DFT results

tetragonal SnZnMgO<sub>4</sub> in P4<sub>1</sub>22 was studied in HSE06, where its theoretical least direct gap equals 4.22 eV, its theoretical band gap with spin-orbit coupling equals 4.03 eV, its density equals 5.63 g/cm³ and its energy above competing phases equals -18 meV/atom.
Within r²SCAN+rVV10, B1 titanium carbide is found to have a magnetic moment of 0.00 μB per atom.
Zr5Sn2C3 in R-3m was studied in r2SCAN, where its elongation of the equilibrium shape equals 1.18, its flatness of the equilibrium shape equals 1, its share of the equilibrium shape on its main form of face equals 40 %, its mean surface energy of the equilibrium shape equals 1.829 J/m², its formation energy of a 5 nm particle equals -0.671 eV per atom and its sphericity of the equilibrium shape equals 0.92.
Within r2SCAN, rhombohedral Rh<sub>4</sub>Fe<sub>3</sub>Si in R-3m is found to have a magnetic moment of 1.54 μB per atom.
The (010) surface plane of orthorhombic NiCs<sub>2</sub>Sb<sub>2</sub> in Cmcm was studied in the study of adsorption in HSE06 (starting from r²SCAN's structures), where its adsorption energy of CO by HSE06 equals -0.14 eV.
Within r2SCAN, Hf24ZnGe15 in Imm2 is found to have a bulk modulus of 141 GPa.
Within r²SCAN+rVV10, BiIn3Te2 in I4/mmm is found to have a volume of 29.9 Å³ per atom.
triclinic InNi<sub>8</sub>Pb<sub>7</sub>I<sub>8</sub>O<sub>48</sub> in P1 was studied in r2SCAN, where its density equals 6.64 g/cm³, its energy above competing phases equals 5 meV/atom and its cohesive energy equals 3.66 eV/atom.
Within r2SCAN, the (11-20) surface of YMgZn in P-62m is found to have a surface energy of 1.16 J/m².
cubic AlCuLi<sub>2</sub> in F-43m was studied in r2SCAN, where its bulk modulus equals 58 GPa.
The (100) surface plane of triclinic BiCdSb in P1 was studied in RPBE (remark: relaxed again to a volume 10% larger than its try's), where its adsorption energy of CO by RPBE equals -0.01 eV, its adsorption energy of COOH by RPBE equals 0.08 eV and its adsorption energy of CO less that of COOH by RPBE equals -0.09 eV.
Within r2SCAN, the (001) surface plane of orthorhombic Pd<sub>6</sub>ZrMg<sub>5</sub> in Immm is found to have a surface energy of 1.11 J/m².